Calculated properties

Ca2NdNbO6 in Pc, (11-3) surface by DFT (r2SCAN) → surface formation energy 1.20 J m⁻²
Er3 Ni6 Sn5 in Immm, No. 71, (010) surface, no spin by DFT (r2SCAN) → surface formation energy 1.19 J m⁻²
LiTi3O6 in C2/m, (10-1) surface by DFT (r2SCAN) → surface formation energy 0.89 J m⁻²
ordered Hg0.75Zn0.25Te in I-42m, No. 121, (101) surface by r2SCAN+rVV10 → surface formation energy 0.36 J m⁻²
B6 Nb2 V1 in P6/mmm, No. 191, (11-26) surface by r2SCAN+rVV10 → surface formation energy 2.50 J m⁻²
Ag2 S4 Si1 Sr1 in I222, No. 23, (100) surface by DFT (r2SCAN) → surface formation energy 0.36 J m⁻²
Be1 O2 Zn1 in Pna2_1, No. 33, (120) surface by r2SCAN+rVV10 → surface formation energy 1.50 J m⁻²
C2 Sc1 W1 in I4_1/amd, No. 141, (100) surface by DFT (r2SCAN) → surface formation energy 1.33 J m⁻²
Bi1 Br1 Te1 in Pmmn, No. 59, (021) surface by r2SCAN+rVV10 → surface formation energy 0.03 J m⁻²
La1 Ni4 Pt1 in Cmmm, No. 65, (010) surface by DFT (r2SCAN) → surface formation energy 1.75 J m⁻²
I2 O5 Sb4 in P2_1/c, No. 14, (100) surface by r2SCAN+rVV10 → surface formation energy 0.24 J m⁻²
LaMn2Ni3 in P6/mmm, (10-10) surface by DFT (r2SCAN) → surface formation energy 1.52 J m⁻²
ordered ZnTe0.5S0.5 in Cm, No. 8, (11-3) surface by r2SCAN+rVV10 → surface formation energy 0.49 J m⁻²
Al5 S21 Y9 in R3, No. 146, (10-11) surface by DFT (r2SCAN) → surface formation energy 0.79 J m⁻²
Ca9 Ge3 O2 in P-3m1, No. 164, (01-11) surface by DFT (r2SCAN) → surface formation energy 0.87 J m⁻²
F2 Mg1 in Pbcn, No. 60, (001) surface by DFT (r2SCAN) → surface formation energy 0.90 J m⁻²
C2 Hf3 In1 in P6_3/mmc, No. 194, (20-21) surface by DFT (r2SCAN) → surface formation energy 2.15 J m⁻²
Ba2 Hf1 O6 Ti1 in P4mm, No. 99, (101) surface by DFT (r2SCAN) → surface formation energy 1.34 J m⁻²
Hf2 N1 Zr1 in P6_3/mmc, No. 194, (20-21) surface by DFT (r2SCAN) → surface formation energy 1.92 J m⁻²
orthorhombic BeSiN2 in Pna2_1, No. 33, (110) surface by r2SCAN+rVV10 (remark: may be polar) → surface formation energy 2.97 J m⁻²
N3 Zr4 in C2/m, No. 12, (101) surface by DFT (r2SCAN) → surface formation energy 1.65 J m⁻²
Bi1 S3 Sc1 in R3c, No. 161, (01-12) surface by r2SCAN+rVV10 → surface formation energy 0.53 J m⁻²
CeSc2S4 in Cmcm, (130) surface by DFT (r2SCAN) → surface formation energy 0.64 J m⁻²
ordered Mg0.25Zn0.75O in Pmn2_1, No. 31, (110) surface by DFT (r2SCAN) → surface formation energy 1.19 J m⁻²
Mg6 S1 Se5 in P31m, No. 157, (21-30) surface by DFT (r2SCAN) → surface formation energy 0.54 J m⁻²
Ca4S3 in I-43d, (110) surface by r2SCAN+rVV10 → surface formation energy 0.24 J m⁻²
Sr9Pb3O2 in P-3m1, (11-20) surface by DFT (r2SCAN) → surface formation energy 0.56 J m⁻²
Cu2 Se2 Sn1 Te2 Zn1 in C2, No. 5, (110) surface by r2SCAN+rVV10 → surface formation energy 0.50 J m⁻²
Ge1 Mn2 Pt5 in Pbam, No. 55, (201) surface by r2SCAN+rVV10 → surface formation energy 1.81 J m⁻²
Hf3 N4 Sc1 in Cmmm, No. 65, (100) surface by DFT (r2SCAN) → surface formation energy 1.63 J m⁻²
Bi2Sn2Te5 in P-3m1, (0001) surface by r2SCAN+rVV10 → surface formation energy 0.15 J m⁻²
Ir2 Si2 U1 in I4/mmm, No. 139, (104) surface by DFT (r2SCAN) → surface formation energy 1.88 J m⁻²